| Crystal | System | Method | Remark | Result |
|---|---|---|---|---|
| non-crystalline In–Ga–Zn oxide with [In]:[Ga]:[Zn] = 3:2:1 | In atom (bonded to 5 O at 2.03 to 2.36 Å), defect-free, melt-quenched sample 2 | HSE06 on r2SCAN geometries | such values missed their lab check, which had only other elements; a learned potential made the glass | ¹¹⁵In quadrupolar coupling constant C_Q -169 MHz |
| SiO$_2$(101) surface (α-cristobalite) bearing 4.9 OH/nm² as single silanols | reaction O-H* + Si2Cl6 → O-Si(SiCl3)Cl2* + HCl (first ligand exchange; SiCl3 = trichlorosilyl), slab model with a 1.63 nm² lateral cell | HSE06-D3(BJ)//r2SCAN+rVV10 | not checked against measurements | reactant adsorption energy (negative if bound) -0.68 eV; reaction energy with both reactants and products at infinite separation -0.70 eV; reaction energy from separated reactants to adsorbed products, before desorption -0.86 eV; E$_{des}$ of the gaseous product 0.16 eV |